BiCuOTe(100) surface in P4/nmm, tetragonal, 6.0 Å thick film by r²SCAN (remark: doubtful: it includes the strain energy of another functional's geometry) -> surface energy σ 0.44 J/m^2
ordered Mg0.5Cd0.5Te(11-20) surface in P3m1, trigonal, 4.6 Å thick film by PBE+D4 (remark: doubtful: it includes the strain energy of another functional's geometry) -> surface energy σ 0.36 J/m^2
TiMo2Si6 in C222, (001) surface, 19.5 Å film by PBE -> surface energy σ 2.07 J/m^2
Ni4Pd(10-11) surface in R-3m, rhombohedral, 8.9 Å thick film by PBE -> surface energy σ 1.86 J/m^2
Nb2O5 in Pmmn, (010) surface, 6.4 Å film by SevenNet-0 (machine-learned potential) -> surface energy σ 0.61 J/m^2
Ge2SeSnTe2(11-20) surface in P3m1, trigonal, 4.2 Å thick film by PBE (remark: doubtful: it includes the strain energy of another functional's geometry) -> surface energy σ 0.22 J/m^2
ordered W0.25Mo0.75N(11-20) surface in P-6m2, hexagonal, 4.3 Å thick film by MACE-MPA-0 (machine-learned potential) -> surface energy σ 2.06 J/m^2
AsCeS(100) surface in P4/nmm, tetragonal, 3.9 Å thick film by r²SCAN (remark: doubtful: it includes the strain energy of another functional's geometry) -> surface energy σ 0.63 J/m^2
In3AsSb2 in P3m1, (11-20) surface, 6.8 Å film by PBEsol -> surface energy σ 0.47 J/m^2
CSSiZn(11-20) surface in R3m, rhombohedral, 8.2 Å thick film by PBE+D3(BJ) (remark: doubtful: it includes the strain energy of another functional's geometry) -> surface energy σ 1.14 J/m^2
CNb(110) surface in F-43m, cubic, 5.1 Å thick film by PBE (remark: doubtful: it includes the strain energy of another functional's geometry) -> surface energy σ 1.95 J/m^2; vs observed: CNb (Fm-3m): mean surface energy = 2.35 J/m²
C14 MgZn2(10-10) surface, 8.9 Å thick film by PBEsol -> surface energy σ 0.93 J/m^2
N2ScTi(010) surface in Pmmn, orthorhombic, 6.6 Å thick film by MACE-MPA-0 (machine-learned potential) -> surface energy σ 1.47 J/m^2
rutile-type O2Ru(100) surface, 11.2 Å thick film by SevenNet-0 (machine-learned potential) -> surface energy σ 1.40 J/m^2
orthorhombic AsZn(001) surface, 11.5 Å thick film by MACE-MPA-0 (machine-learned potential) -> surface energy σ 0.45 J/m^2
GaNiTi(10-10) surface in P-62m, hexagonal, 11.6 Å thick film by PBEsol -> surface energy σ 2.44 J/m^2
ordered Ga0.5Al0.5P(11-20) surface in R3m, rhombohedral, 5.8 Å thick film by PBEsol (remark: doubtful: it includes the strain energy of another functional's geometry) -> surface energy σ 0.99 J/m^2
C2MoTa(11-20) surface in P-6m2, hexagonal, 7.4 Å thick film by PBEsol -> surface energy σ 3.31 J/m^2
ordered Zr0.5Ti0.5Si(010) surface in Pmc21, orthorhombic, 10.3 Å thick film by r²SCAN (remark: doubtful: it includes the strain energy of another functional's geometry) -> surface energy σ 2.37 J/m^2
CuO2Sn(100) surface in I4mm, tetragonal, 7.7 Å thick film by PBEsol -> surface energy σ 0.58 J/m^2
AuGaTe2(11-20) surface in R3m, rhombohedral, 9.1 Å thick film by PET-OMat-S (machine-learned potential) -> surface energy σ 0.06 J/m^2
rutile SnO2 in P42/mnm, (001) surface, 8.1 Å film by LDA (remark: doubtful: it includes the strain energy of another functional's geometry) -> surface energy σ 2.44 J/m^2
zincblende CdS(110) surface, 6.3 Å thick film by PBEsol (remark: doubtful: it includes the strain energy of another functional's geometry) -> surface energy σ 0.46 J/m^2
CaGe2Mn2(100) surface in I4/mmm, tetragonal, 7.9 Å thick film by CHGNet 0.3.0 (machine-learned potential) -> surface energy σ 0.90 J/m^2
Al3Hf2(100) surface in Fdd2, orthorhombic, 9.5 Å thick film by PET-OMat-S (machine-learned potential) -> surface energy σ 1.74 J/m^2
MnP-type NiSi in Pnma, (100) surface, 13.0 Å film by revPBE (remark: doubtful: it includes the strain energy of another functional's geometry) -> surface energy σ 1.95 J/m^2
YHg in Pm-3m, (110) surface, 13.0 Å film by r²SCAN -> surface energy σ 0.99 J/m^2
ordered In0.5Ga0.5Bi(11-20) surface in P3m1, trigonal, 9.4 Å thick film by PBE -> surface energy σ 0.20 J/m^2
LaCu2Si2 in I4/mmm, (100) surface, 4.1 Å film by PET-MAD-S 1.6 (machine-learned potential) -> surface energy σ 1.46 J/m^2
MgZnTe2 in Pmn21, (100) surface, 8.9 Å film by LDA+U (remark: doubtful: it includes the strain energy of another functional's geometry) -> surface energy σ 0.35 J/m^2
WC-type NNb(11-20) surface, 8.9 Å thick film by LDA (remark: doubtful: it includes the strain energy of another functional's geometry) -> surface energy σ 3.49 J/m^2
CHfNTi(11-20) surface in R3m, rhombohedral, 7.9 Å thick film by r²SCAN (remark: doubtful: it includes the strain energy of another functional's geometry) -> surface energy σ 3.29 J/m^2